Relaxed structures from a DFT study of Si on B's site in BN (P63/mmc)

They can include metastable forms and reference structures, such as a clean host or a free molecule. Learned potentials proposed many of the starting structures, and made any amorphous part.

A periodic cell (B83N84Si, charge -1), relaxed in HSE06:
168
Lattice="-8.764 6.5056 -6.661 -8.764 6.5056 6.661 8.764 6.5056 -6.661" pbc="T T T"
N 0.008 11.588 -11.672
B -1.24 12.325 -11.706
N -1.241 13.767 -11.675
B 1.247 9.392 -8.315
B 3.754 9.392 -8.341
N -0.004 10.114 -8.29
N 2.501 10.115 -8.337
B -5.006 11.55 -8.267
B -2.508 11.55 -8.267
B -0.003 11.558 -8.317
N -6.257 12.28 -8.316
N -3.757 12.28 -8.29
N -1.256 12.28 -8.316
B -6.258 13.726 -8.334
B -3.757 13.725 -8.321
B -1.255 13.726 -8.334
N -5.007 14.452 -8.329
N -2.506 14.452 -8.329
B -5.007 15.899 -8.312
N -6.257 16.624 -8.313
B -6.255 9.389 -8.211
B -1.259 9.389 -8.211
N -5.005 10.11 -8.177
N -2.508 10.11 -8.177
B -3.757 9.369 -8.083
N -3.757 7.946 -7.797
N 3.747 5.118 -5.113
N 6.276 5.118 -5.113
B 5.011 5.822 -5.089
N -9.984 11.561 -5.109
B -8.742 12.301 -5.08
N -8.721 13.746 -5.111
B -9.981 14.459 -5.131
N -10.008 15.925 -5.078
N -6.254 5.076 -4.95
N -1.251 5.076 -4.95
N 1.251 5.083 -5.012
B -7.506 5.799 -4.968
B 0.001 5.799 -4.969
B 2.499 5.819 -5.045
N -7.503 7.244 -4.954
N -0.003 7.244 -4.954
N 2.5 7.261 -5.014
N 5.011 7.265 -5.039
B -8.751 7.971 -4.985
B 1.245 7.971 -4.985
B 3.756 7.982 -5.026
B 6.266 7.982 -5.026
N -8.746 9.41 -4.999
N 1.241 9.41 -4.999
N 3.755 9.422 -5.03
B -9.998 10.13 -5.046
B -7.497 10.134 -4.984
B -0.008 10.134 -4.984
B 2.493 10.13 -5.046
N -7.492 11.577 -5.014
N -4.999 11.579 -4.954
N -2.506 11.579 -4.954
N -0.013 11.577 -5.014
B -6.247 12.304 -4.991
B -3.753 12.304 -4.96
B -1.258 12.304 -4.991
N -6.241 13.749 -5.004
N -3.753 13.75 -4.974
N -1.264 13.749 -5.004
B -7.49 14.474 -5.045
B -4.999 14.475 -4.983
B -2.506 14.475 -4.983
N -7.502 15.921 -5.016
N -5.002 15.92 -4.974
B -8.764 16.643 -5.032
B -6.256 16.643 -4.978
N -3.753 5.076 -4.93
B -5.004 5.799 -4.921
B -2.501 5.799 -4.922
N -5.004 7.242 -4.894
N -2.501 7.242 -4.894
B -6.251 7.965 -4.925
B -3.753 7.965 -4.91
B -1.254 7.965 -4.926
N -6.249 9.41 -4.938
N -3.753 9.412 -4.897
N -1.256 9.41 -4.939
B -5 10.133 -4.928
B -2.505 10.133 -4.928
B -2.504 2.887 -1.68
B 0.003 2.886 -1.654
N -3.757 3.609 -1.682
N -1.251 3.609 -1.676
B -6.261 5.056 -1.674
B -3.757 5.057 -1.675
B -1.252 5.056 -1.674
B 1.254 5.053 -1.656
N -7.515 5.778 -1.677
N -5.009 5.778 -1.675
N -2.504 5.778 -1.676
N 0.002 5.778 -1.678
B -7.514 7.225 -1.679
B -5.007 7.226 -1.662
B -2.507 7.226 -1.662
B 0 7.225 -1.679
N -8.768 7.947 -1.683
N -6.263 7.948 -1.679
N -3.757 7.947 -1.678
N -1.25 7.948 -1.679
N 1.255 7.947 -1.683
B -11.271 9.394 -1.651
B -8.769 9.394 -1.674
B -6.262 9.393 -1.676
B -3.757 9.39 -1.662
B -1.251 9.393 -1.677
B 1.255 9.394 -1.674
N -10.021 10.119 -1.652
N -7.517 10.117 -1.677
N -5.011 10.116 -1.678
N -2.503 10.116 -1.678
N 0.003 10.117 -1.677
B -7.518 11.562 -1.665
B -5.01 11.56 -1.679
B -2.503 11.56 -1.679
B 0.005 11.562 -1.664
N -6.264 12.284 -1.679
N -3.757 12.284 -1.685
N -1.249 12.284 -1.679
B -6.266 13.73 -1.674
B -3.757 13.729 -1.684
B -1.248 13.73 -1.674
N -7.518 14.452 -1.653
N -5.011 14.452 -1.683
N -2.503 14.452 -1.683
N 1.255 3.608 -1.629
N -12.521 10.118 -1.624
B -15.016 11.568 -1.603
B -10.025 11.568 -1.603
N -8.77 12.286 -1.628
B -8.776 13.732 -1.604
B -12.521 11.566 -1.546
N -13.769 12.289 -1.51
N -11.272 12.289 -1.511
N -15.018 14.452 -1.512
N -10.024 14.452 -1.513
B -13.754 13.74 -1.411
B -11.288 13.74 -1.412
B -5.037 5.79 1.534
B -2.468 5.79 1.533
N -5.094 7.201 1.52
N -2.411 7.201 1.519
B -6.288 7.954 1.531
N -3.753 9.52 1.513
B -5.003 10.176 1.529
B -2.502 10.176 1.529
N -2.496 2.916 1.631
B -3.753 3.646 1.619
N -6.286 5.055 1.552
N -3.753 5.082 1.586
B -7.527 5.795 1.581
N -7.548 7.24 1.551
B -8.779 7.969 1.617
N -8.767 9.416 1.645
N -6.261 9.42 1.584
B -7.505 10.137 1.629
N -11.267 9.414 1.687
B -12.517 10.138 1.702
B -10.014 10.137 1.682
Si -3.752 7.976 2.379
N -7.508 5.78 5.033
N -8.759 7.947 5.008
B -7.502 7.226 5.057

A periodic cell (B83N84Si, net moment 1 μB), relaxed in HSE06:
168
Lattice="-8.764 6.5056 -6.661 -8.764 6.5056 6.661 8.764 6.5056 -6.661" pbc="T T T"
N 0.01 11.588 -11.661
B -1.235 12.325 -11.677
N -1.24 13.764 -11.684
B -6.263 9.392 -8.367
B -1.249 9.392 -8.365
B -3.756 9.346 -8.333
B 1.254 9.387 -8.328
B 3.757 9.386 -8.32
N -5.011 10.091 -8.344
N -2.501 10.091 -8.342
N 0.006 10.11 -8.337
N 2.506 10.109 -8.32
B -5.008 11.537 -8.319
B -2.504 11.537 -8.318
B 0.003 11.553 -8.321
N -6.259 12.27 -8.317
N -3.756 12.266 -8.312
N -1.252 12.27 -8.316
B -6.259 13.715 -8.315
B -3.756 13.711 -8.315
B -1.253 13.715 -8.315
N -5.007 14.44 -8.318
N -2.505 14.44 -8.318
B -5.007 15.885 -8.319
N -6.257 16.614 -8.311
N -6.252 5.078 -4.995
N -3.753 5.078 -4.992
N -1.254 5.078 -4.996
N 1.248 5.082 -5.001
N 3.746 5.112 -5.012
N 6.276 5.112 -5.011
B -7.501 5.801 -5
B -5.002 5.803 -4.988
B -2.504 5.803 -4.988
B -0.005 5.801 -5.001
B 2.493 5.819 -5.017
B 5.011 5.82 -5.013
N -7.501 7.245 -5.004
N -5.003 7.245 -4.976
N -2.503 7.245 -4.977
N -0.005 7.245 -5.004
N 2.498 7.258 -5.023
N 5.011 7.259 -5.022
B -8.748 7.969 -5.015
B -6.249 7.968 -4.99
B -3.753 7.971 -4.991
B -1.256 7.968 -4.991
B 1.243 7.969 -5.016
B 3.755 7.975 -5.021
B 6.267 7.975 -5.021
N -8.747 9.409 -5.021
N -6.25 9.412 -4.991
N -1.256 9.412 -4.991
N 1.241 9.409 -5.021
N 3.755 9.416 -5.014
B -9.998 10.122 -5.026
B -7.496 10.133 -5.011
B -4.999 10.135 -4.976
B -2.507 10.135 -4.976
B -0.01 10.133 -5.011
B 2.492 10.122 -5.026
N -9.987 11.559 -5.024
N -7.494 11.578 -5.015
N -5 11.581 -4.987
N -2.506 11.581 -4.987
N -0.012 11.578 -5.015
B -8.739 12.298 -5.02
B -6.245 12.305 -5.006
B -3.753 12.306 -4.99
B -1.261 12.305 -5.006
N -8.723 13.747 -5.018
N -6.242 13.751 -5.011
N -3.753 13.752 -4.996
N -1.264 13.751 -5.012
B -7.483 14.477 -5.015
B -4.997 14.477 -5.002
B -2.509 14.477 -5.002
N -7.501 15.923 -4.999
N -5.002 15.922 -5
B -8.752 16.648 -4.976
B -6.251 16.646 -4.999
N -3.753 9.415 -4.944
B -9.956 14.468 -4.914
N -10.006 15.925 -4.918
N -11.152 13.69 -4.771
N -12.519 14.43 -2.335
B -13.781 13.718 -1.81
B -11.258 13.718 -1.811
B -2.504 2.88 -1.659
B -0.001 2.882 -1.669
N -3.756 3.604 -1.654
N -1.254 3.604 -1.66
N 1.246 3.604 -1.678
B -6.259 5.05 -1.65
B -1.253 5.05 -1.651
B 1.25 5.048 -1.662
N -7.51 5.773 -1.652
N -0.002 5.773 -1.653
N -8.766 7.938 -1.651
N 1.254 7.938 -1.651
B -11.269 9.379 -1.658
N -12.52 10.105 -1.669
N -10.019 10.108 -1.65
B -12.52 11.547 -1.704
B -15.022 11.554 -1.659
B -10.017 11.553 -1.658
N -13.766 12.282 -1.704
N -11.273 12.282 -1.704
N -8.767 12.277 -1.658
N -6.262 12.277 -1.652
N -3.756 12.277 -1.65
N -1.25 12.277 -1.652
B -8.767 13.723 -1.67
B -6.262 13.722 -1.658
B -3.756 13.723 -1.659
B -1.25 13.723 -1.659
N -15.016 14.447 -1.722
N -10.023 14.447 -1.72
N -7.515 14.445 -1.662
N -5.009 14.445 -1.661
N -2.503 14.445 -1.662
B -3.756 5.05 -1.643
N -5.007 5.773 -1.637
N -2.505 5.773 -1.637
B -7.512 7.217 -1.645
B -5.007 7.219 -1.63
B -2.505 7.219 -1.63
B 0 7.217 -1.645
N -6.26 7.941 -1.632
N -3.756 7.941 -1.621
N -1.252 7.941 -1.632
B -8.766 9.384 -1.647
B -6.26 9.386 -1.635
B -3.756 9.386 -1.627
B -1.252 9.386 -1.634
B 1.254 9.384 -1.647
N -7.514 10.108 -1.643
N -5.008 10.109 -1.629
N -2.503 10.109 -1.629
N 0.002 10.108 -1.643
B -7.513 11.553 -1.649
B -5.008 11.554 -1.644
B -2.503 11.554 -1.644
B 0.002 11.553 -1.649
N -2.497 2.911 1.647
N -6.283 5.054 1.636
B -7.531 5.792 1.64
N -7.547 7.241 1.642
B -8.786 7.971 1.645
B -3.753 3.63 1.669
N -3.753 5.076 1.73
B -5.041 5.761 1.739
B -2.465 5.761 1.739
B -6.313 7.963 1.745
N -11.268 9.416 1.661
N -8.769 9.417 1.66
N -6.264 9.419 1.742
B -12.517 10.141 1.664
B -10.019 10.141 1.662
B -7.518 10.142 1.683
B -5.025 10.19 1.763
B -2.481 10.19 1.763
N -5.118 7.184 1.888
N -3.753 9.546 1.918
Si -3.753 7.966 2.468
N -7.508 5.772 5.003
B -7.509 7.217 4.99
N -8.761 7.94 4.998

A periodic cell (B83N84Si, charge +1), relaxed in HSE06:
168
Lattice="-8.764 6.5056 -6.661 -8.764 6.5056 6.661 8.764 6.5056 -6.661" pbc="T T T"
N 0.011 11.588 -11.658
B -1.232 12.326 -11.674
N -1.239 13.763 -11.686
B -3.756 9.448 -8.497
B -6.267 9.405 -8.366
B -1.246 9.405 -8.364
N -5.006 10.124 -8.379
N -2.507 10.124 -8.379
B 1.254 9.399 -8.317
B 3.756 9.398 -8.314
N -0.003 10.122 -8.324
N 2.502 10.121 -8.311
B -5.009 11.581 -8.327
B -2.504 11.581 -8.326
B 0 11.571 -8.313
N -6.259 12.293 -8.312
N -3.756 12.295 -8.323
N -1.254 12.293 -8.311
B -6.261 13.741 -8.31
B -3.756 13.745 -8.316
B -1.252 13.741 -8.31
N -5.009 14.464 -8.315
N -2.504 14.464 -8.315
B -5.011 15.908 -8.317
N -6.261 16.631 -8.312
N -6.251 5.079 -5.007
N -3.752 5.079 -5.012
N -1.253 5.079 -5.007
N 1.25 5.082 -4.997
N 3.748 5.11 -4.992
N 6.277 5.11 -4.992
B -7.5 5.802 -5.008
B -5.001 5.801 -5.01
B -2.502 5.801 -5.01
B -0.004 5.802 -5.008
B 2.493 5.82 -5.013
B 5.012 5.821 -5.002
N -7.5 7.245 -5.019
N -5.001 7.246 -5.021
N -2.503 7.246 -5.021
N -0.003 7.245 -5.019
N 2.5 7.258 -5.025
N 5.012 7.258 -5.019
B -8.748 7.97 -5.023
B -6.251 7.969 -5.018
B -3.752 7.969 -5.011
B -1.253 7.969 -5.017
B 1.245 7.97 -5.023
B 3.756 7.974 -5.02
B 6.268 7.974 -5.02
N -8.747 9.41 -5.025
N -6.249 9.413 -5.021
N -3.752 9.413 -5.022
N -1.254 9.413 -5.021
N 1.244 9.41 -5.025
N 3.757 9.416 -5.005
B -9.998 10.121 -5.016
B -7.498 10.135 -5.02
B -5.001 10.138 -5.016
B -2.503 10.138 -5.016
B -0.006 10.135 -5.02
B 2.495 10.121 -5.016
N -9.988 11.561 -4.993
N -7.494 11.58 -5.017
N -4.999 11.582 -5.015
N -2.504 11.582 -5.015
N -0.009 11.58 -5.017
B -8.739 12.299 -4.999
B -6.246 12.306 -5.014
B -3.752 12.307 -5.01
B -1.258 12.306 -5.015
N -8.725 13.748 -4.988
N -6.242 13.752 -5.014
N -3.752 13.752 -5.007
N -1.261 13.752 -5.014
B -7.482 14.478 -5.005
B -4.996 14.477 -5.007
B -2.507 14.477 -5.007
N -7.5 15.923 -4.991
N -5.001 15.922 -5.006
B -8.749 16.65 -4.961
B -6.249 16.646 -5.002
B -9.95 14.471 -4.853
N -10.005 15.925 -4.871
N -11.145 13.686 -4.659
N -12.52 14.463 -2.184
B -13.812 13.716 -1.839
B -11.229 13.716 -1.837
B -2.505 2.893 -1.653
B -0.003 2.893 -1.657
N -1.251 3.616 -1.65
N 1.254 3.616 -1.664
B 1.251 5.066 -1.653
B -11.266 9.402 -1.656
N -12.52 10.128 -1.666
N -10.016 10.125 -1.65
B -15.034 11.565 -1.666
B -12.52 11.563 -1.707
B -10.007 11.564 -1.666
N -13.773 12.296 -1.722
N -11.268 12.296 -1.721
N -8.763 12.291 -1.66
N -6.26 12.29 -1.651
N -1.253 12.29 -1.651
B -8.755 13.732 -1.667
B -6.257 13.735 -1.654
B -3.756 13.735 -1.656
B -1.255 13.735 -1.654
N -15.022 14.46 -1.72
N -10.019 14.46 -1.718
N -7.513 14.459 -1.655
N -5.009 14.459 -1.657
N -2.504 14.459 -1.657
N -3.756 3.616 -1.648
B -6.26 5.062 -1.642
B -3.756 5.061 -1.637
B -1.253 5.062 -1.642
N -7.514 5.785 -1.644
N -5.009 5.784 -1.63
N -2.504 5.784 -1.63
N 0.001 5.785 -1.644
B -7.512 7.231 -1.639
B -5.008 7.229 -1.627
B -2.505 7.229 -1.627
B -0.001 7.231 -1.639
N -8.764 7.955 -1.646
N -6.26 7.953 -1.628
N -3.756 7.952 -1.62
N -1.253 7.953 -1.628
N 1.251 7.955 -1.645
B -8.761 9.4 -1.645
B -6.259 9.398 -1.634
B -3.756 9.397 -1.628
B -1.254 9.398 -1.634
B 1.248 9.4 -1.645
N -7.511 10.122 -1.642
N -5.008 10.121 -1.63
N -2.505 10.121 -1.63
N -0.002 10.122 -1.642
B -7.507 11.565 -1.65
B -5.007 11.566 -1.644
B -2.506 11.566 -1.644
B -0.006 11.565 -1.65
N -3.756 12.29 -1.649
N -2.496 2.911 1.656
B -3.752 3.627 1.689
N -6.279 5.055 1.667
B -7.528 5.793 1.661
N -7.543 7.243 1.672
B -8.785 7.973 1.656
N -11.267 9.416 1.655
N -8.767 9.418 1.669
B -12.516 10.14 1.655
B -10.018 10.141 1.659
B -7.519 10.144 1.699
N -3.752 5.076 1.783
B -5.04 5.755 1.803
B -2.463 5.755 1.804
B -6.317 7.965 1.807
N -6.262 9.42 1.789
B -5.029 10.194 1.808
B -2.474 10.194 1.809
N -5.122 7.181 2
N -3.752 9.552 2.007
Si -3.752 7.969 2.516
N -7.514 5.786 5
B -7.522 7.227 4.993
N -8.764 7.953 5.006

A periodic cell (B83N84Si, net moment 1 μB), relaxed in HSE06:
168
Lattice="-8.764 6.5056 -6.661 -8.764 6.5056 6.661 8.764 6.5056 -6.661" pbc="T T T"
N 0.011 11.587 -11.659
B -1.233 12.327 -11.684
N -1.239 13.765 -11.665
B 1.249 9.392 -8.31
B 3.754 9.392 -8.328
N -0.003 10.115 -8.293
N 2.502 10.115 -8.324
B -5.008 11.56 -8.277
B -2.506 11.56 -8.277
B -0.002 11.56 -8.311
N -6.26 12.283 -8.311
N -3.757 12.283 -8.294
N -1.255 12.283 -8.311
B -6.26 13.729 -8.323
B -3.757 13.729 -8.315
B -1.254 13.729 -8.323
N -5.009 14.453 -8.321
N -2.506 14.453 -8.321
B -5.009 15.899 -8.308
N -6.26 16.623 -8.31
B -6.26 9.392 -8.238
B -1.254 9.392 -8.238
N -5.008 10.114 -8.217
N -2.507 10.114 -8.217
B -3.757 9.39 -8.142
N -3.757 7.947 -8.016
N 3.743 5.119 -5.065
N 6.279 5.119 -5.065
B 5.011 5.823 -5.051
N -9.982 11.553 -5.063
N -8.716 13.744 -5.063
B -9.954 14.465 -5.057
N -6.252 5.076 -4.96
N -1.255 5.076 -4.961
N 1.247 5.082 -4.998
B -7.501 5.799 -4.972
B -0.005 5.799 -4.972
B 2.491 5.822 -5.023
N -7.5 7.242 -4.965
N -0.006 7.242 -4.965
N 2.496 7.259 -5.004
N 5.011 7.261 -5.019
B -8.747 7.968 -4.985
B 1.241 7.968 -4.985
B 3.754 7.976 -5.011
B 6.267 7.976 -5.011
N -8.745 9.406 -4.994
N -6.249 9.409 -4.955
N -1.257 9.409 -4.955
N 1.238 9.406 -4.994
N 3.754 9.416 -5.011
B -9.996 10.119 -5.024
B -7.496 10.132 -4.984
B -0.01 10.132 -4.984
B 2.489 10.119 -5.024
N -7.491 11.575 -5.003
N -5 11.578 -4.964
N -2.507 11.578 -4.964
N -0.015 11.576 -5.003
B -8.737 12.296 -5.045
B -6.245 12.303 -4.988
B -3.753 12.303 -4.967
B -1.262 12.303 -4.988
N -6.239 13.748 -4.996
N -3.753 13.749 -4.975
N -1.267 13.748 -4.996
B -7.481 14.475 -5.021
B -4.997 14.474 -4.981
B -2.51 14.474 -4.981
N -10.005 15.924 -5.025
N -7.5 15.921 -5
N -5.001 15.919 -4.975
B -8.752 16.646 -5.006
B -6.251 16.643 -4.977
N -3.753 5.075 -4.948
B -5.002 5.798 -4.943
B -2.504 5.798 -4.944
N -5.003 7.242 -4.931
N -2.504 7.242 -4.931
B -6.251 7.965 -4.947
B -3.753 7.965 -4.933
B -1.256 7.965 -4.948
N -3.753 9.41 -4.933
B -5.001 10.133 -4.948
B -2.506 10.133 -4.949
B -2.505 2.886 -1.667
N -3.757 3.609 -1.666
N -1.252 3.609 -1.663
B -6.262 5.055 -1.662
B -3.757 5.055 -1.661
B -1.253 5.055 -1.662
N -7.514 5.778 -1.663
N -5.01 5.778 -1.659
N -2.505 5.778 -1.659
N 0 5.778 -1.664
B -7.514 7.224 -1.665
B -5.008 7.224 -1.656
B -2.506 7.224 -1.656
B -0.001 7.224 -1.665
N -8.767 7.947 -1.668
N -6.262 7.947 -1.661
N -3.757 7.947 -1.659
N -1.253 7.947 -1.661
N 1.252 7.947 -1.668
B -8.766 9.393 -1.662
B -6.262 9.392 -1.662
B -3.757 9.391 -1.656
B -1.253 9.392 -1.662
B 1.252 9.393 -1.662
N -7.515 10.116 -1.663
N -5.01 10.115 -1.66
N -2.505 10.115 -1.66
N 0 10.116 -1.663
B -7.515 11.561 -1.656
B -5.01 11.561 -1.666
B -2.505 11.561 -1.666
B 0 11.561 -1.656
N -6.262 12.284 -1.665
N -3.757 12.284 -1.669
N -1.252 12.284 -1.665
B -6.263 13.729 -1.664
B -3.757 13.729 -1.671
B -1.252 13.729 -1.664
N -5.01 14.452 -1.67
N -2.505 14.452 -1.67
B 0 2.887 -1.649
N 1.252 3.609 -1.632
B 1.252 5.055 -1.65
B -11.27 9.393 -1.647
N -12.521 10.117 -1.63
N -10.019 10.117 -1.649
B -15.024 11.562 -1.614
B -12.521 11.562 -1.575
B -10.019 11.562 -1.614
N -13.772 12.286 -1.554
N -11.27 12.286 -1.554
N -8.767 12.285 -1.632
B -8.767 13.73 -1.615
N -15.023 14.452 -1.556
N -10.02 14.452 -1.556
N -7.515 14.452 -1.649
B -13.772 13.73 -1.479
B -11.271 13.73 -1.479
N -2.496 2.91 1.65
B -3.753 3.63 1.646
N -6.289 5.047 1.599
N -3.753 5.074 1.637
B -7.533 5.79 1.616
B -5.044 5.759 1.605
B -2.462 5.759 1.604
N -7.554 7.238 1.599
N -5.119 7.183 1.62
N -2.388 7.183 1.619
B -8.79 7.969 1.64
B -6.316 7.96 1.605
N -6.266 9.419 1.637
N -3.753 9.545 1.618
B -5.026 10.192 1.604
B -2.481 10.192 1.603
N -11.269 9.413 1.686
N -8.771 9.415 1.661
B -12.517 10.137 1.696
B -10.019 10.138 1.684
B -7.518 10.141 1.655
Si -3.753 7.97 2.223
N -7.512 5.779 5.029
B -7.511 7.224 5.046
N -8.763 7.947 5.012
